Ba3PCl3 in Pm-3m by BEEF-vdW => directionally averaged hole effective mass (harmonic mean) 0.423 mₑ, arithmetic mean of the Voigt and Reuss shear moduli 16.64 GPa, Hill Young's modulus EH 41.65 GPa, elastic modulus C11 65.77 GPa, elastic modulus C12 9.01 GPa
SnGeSeTe in P2_1/m, +2% [010] uniaxial strain, lateral dimensions fixed by rVV10 (remark: without LO-TO splitting) => highest Γ-point phonon frequency 183 cm-1
potassium gold hydride KAuH2 in Immm by PBEsol (remark: doubtful) => mean clamped-ion dielectric constant 5.355, mean long-wavelength refractive index 2.314
Al2In2P3Sb in R3m by PBEsol => shear sound speed (polycrystalline) 2.833 km s⁻¹, Debye temperature (elastic) 321.9 K
tantalum tungsten germanide Ta2WGe6 in C222 by r²SCAN => room-temperature resistivity 45.9 μΩ cm
PtAg intermetallic in P-3m1 by r²SCAN => heat of formation -0.01 eV/atom
SnCsTeS2 in P1 by PBEsol (remark: doubtful) => low-frequency dielectric constant 10.8
AgAu2Cu5 intermetallic in Cmmm by SCAN => density of states N(E) averaged over approximately EF ± 0.4 eV 0.265 states/eV per atom
PbMgSSe in C2/m by PBEsol => heat of formation -0.91 eV/atom
Bi4Te3S3 in Pmn21 by r²SCAN+D3(BJ) => lowest Γ-point phonon frequency excluding acoustic modes (imaginary reported as negative) 13.11 cm-1
molybdenum tungsten carbide Mo3WC4 in Cm by r²SCAN => bulk modulus 188 GPa
Na2YInO4 in P2/m by PBEsol (remark: without LO-TO splitting) => highest Γ-point phonon frequency 508 cm-1
lead cadmium selenide PbCdSe2 in P4/nmm by PBEsol => cell volume per atom 25.5 Å^3/atom
Zn3CdSTe3 in Amm2 by OFR2 => cell volume per atom 27.0 Å^3/atom
full-Heusler AlFeCo2, -1% biaxial strain parallel to (001) by HSE06 (remark: without LO-TO splitting) => highest Γ-point phonon frequency 358 cm-1
tantalum titanium tungsten carbide Ta2TiWC2 in P3m1 by MS-B86bl => density of states N(E) averaged over approximately EF ± 0.2 eV 0.211 states/eV per atom
Sb2Al2N3P in P3m1 by PBEsol (remark: without LO-TO splitting) => highest Γ-point phonon frequency 769 cm-1
W2Ir3Zn intermetallic in P4/mmm by r²SCAN => cell volume per atom 14.5 Å^3/atom
barium lutetium oxide Ba3Lu4O9 in R32 by PBEsol => electron effective mass m* 0.48 mₑ
MgZn2In2O6 in R3m, +2% biaxial strain in the (11-20) plane by r²SCAN+D4 => calculated Eg^dir 1.439 eV
Ta3W2 in I4/mmm, on the lattice of Ta3Nb2 by PBEsol => density of states N(E) averaged over approximately EF ± 0.2 eV 0.910 states/eV per atom, orientationally averaged unscreened plasma frequency 6.883 eV, in-plane Drude plasma frequency 7.294 eV, ωp ∥ c 5.978 eV, directionally averaged resistivity–mean free path product 6.583 10⁻¹⁶ Ω m², product of resistivity and electron mean free path in the ab plane 5.788 10⁻¹⁶ Ω m²
GaInCu2Se2S2 in Fmm2 by LDA (remark: doubtful: it includes the strain energy of another functional's geometry) => heat of formation -0.49 eV/atom
ScRuNiGa intermetallic in F-43m by HSE06 => lowest Γ-point phonon frequency excluding acoustic modes (imaginary reported as negative) 192.5 cm-1
antiperovskite TlSc3C by PET-OMAD-S (machine-learned potential) => arithmetic mean of the Voigt and Reuss shear moduli 81.30 GPa, Hill Young's modulus EH 191.5 GPa, elastic modulus C11 212.8 GPa, elastic modulus C12 42.18 GPa, elastic modulus C44 78.75 GPa, ν (Hill average) 0.178